Calculated properties

[r2SCAN meta-GGA] wurtzite-stannite Cu2CdGeS4 [Pmn21]: ideal polarisation reversal field (upper limit) = 44.7 MV/cm
[r2SCAN meta-GGA] orthorhombic NaGe2N3 [Cmc2_1]: ideal polarisation reversal field (upper limit) = 59.1 MV/cm
[r2SCAN meta-GGA] orthorhombic BeGeN2 [Pna2_1]: ideal polarisation reversal field (upper limit) = 52.4 MV/cm
[r2SCAN meta-GGA] Na2GeO3 [Cmc21]: ideal polarisation reversal field (upper limit) = 34.6 MV/cm